First-principles data

transition-state theory with Eckart tunneling on ωB97M-V//ωB97X-D3(BJ) predicts that the gas-phase reaction Al(CH3)3 + SiH3OH → Al(OSiH3)(CH3)2 + CH4 (second reactant: a molecular model of a lone silanol, in its smallest model; surface modeled: silica) (remark: not checked against measurements; overstated, as the saddle lies below the reactants) has a log10 of the reaction probability per collision (100 °C, high-pressure limit) of -2.2, a log10 of the reaction probability per collision (200 °C, high-pressure limit) of -2.8, a log10 of the reaction probability per collision (300 °C, high-pressure limit) of -3.2 and a log10 of the reaction probability per collision (400 °C, high-pressure limit) of -3.5.